{"compound": "Ba2CaYTe4", "space_group": "P2/m", "system": "neutral Te vacancy (next to 3 Ba, 2 Ca and 1 Y), 32-atom cell", "method": "r²SCAN+SOC", "density of states within about 0.4 eV of the Fermi energy [states/eV per atom]": 0.369}
{"compound": "ordered Sn0.0625Si0.4375Ge0.5", "space_group": "#115", "method": "HSE06", "theoretical largest eigenvalue gap in the neighborhood of the Fermi level [eV]": 0.841, "theoretical highest occupied to lowest unoccupied eigenvalue gap [eV]": 0.841}
{"compound": "CoPt2Ni2", "space_group": "#160", "method": "EAM (force field)", "softest optical mode frequency at q = 0 (negative if unstable) [cm-1]": 57.23}
{"compound": "CaCuO2 (110)", "space_group": "#65", "system": "18.9 Å slab", "method": "optB86b-vdW", "remark": "doubtful: it includes the strain energy of another functional's geometry", "surface energy σ [J/m^2]": 1.42}
{"compound": "Sc2IrCo", "space_group": "#225", "system": "neutral V_{Sc}, supercell size: 32 atoms, reference: pure elements", "method": "r2SCAN", "defect formation enthalpy ΔHf [eV]": 4.79}
{"compound": "Hf2Zr3MoN6", "space_group": "P31m", "system": "neutral Mo-on-Hf antisite, 36-atom cell, from the pure elements", "method": "PBEsol", "defect formation enthalpy ΔHf [eV]": 3.37}
{"compound": "NaAg3TiSe4", "space_group": "P-43m", "method": "HSE06", "theoretical largest eigenvalue gap in the neighborhood of the Fermi level [eV]": 2.187, "theoretical highest occupied to lowest unoccupied eigenvalue gap [eV]": 2.187}
{"compound": "CdZn5Se4Te2", "space_group": "#8", "system": "Hg_{Zn} (site 5 of 5), 1 in every 15 substituted", "method": "r2SCAN", "substitution energy E_sub [eV]": 1.13}
{"compound": "rhombohedral beta-CuCNS", "system": "Ti_{Cu}, 1 in every 16 substituted", "method": "HSE06", "theoretical highest occupied to lowest unoccupied eigenvalue gap [eV]": 1.471, "total magnetization of the cell [μB]": 3, "max. atomic spin moment ms [μB]": 1.546}
{"compound": "Pt2Sn (100)", "space_group": "#139", "system": "5.9 Å slab", "method": "r2SCAN", "surface energy σ [J/m^2]": 1.47}
{"compound": "L12 Ni3Sn", "system": "Zr_{Sn}, 1 in every 8 substituted", "method": "SCAN+rVV10", "density of states within about 0.4 eV of the Fermi energy [states/eV per atom]": 0.749}
{"compound": "Mg2Sn2GeO8 (100)", "space_group": "#12", "system": "15.0 Å slab", "method": "HISS", "theoretical lowest direct bandgap [eV]": 5.392}
{"compound": "In2AsSb", "space_group": "P4/nmm", "system": "(100) surface, 8.5 Å film", "method": "HSE06", "work function Φ [eV]": 4.53}
{"compound": "PtAg3 (010)", "space_group": "#12", "system": "8.5 Å slab", "method": "EAM (force field)", "surface energy σ [J/m^2]": 1.40}
{"compound": "ordered InP0.625Sb0.375", "space_group": "#1", "system": "Se_{Sb} (site 1 of 3), 1 in every 6 substituted", "method": "PET-OMAD-S (machine-learned potential)", "substitution energy E_sub [eV]": -0.83}
{"compound": "Ba2Pt5Au5", "space_group": "#47", "system": "Hg_{Au} (next to 2 Au and 4 Pt), 20% Hg doping", "method": "AM05", "density of states within about 0.4 eV of the Fermi energy [states/eV per atom]": 0.438}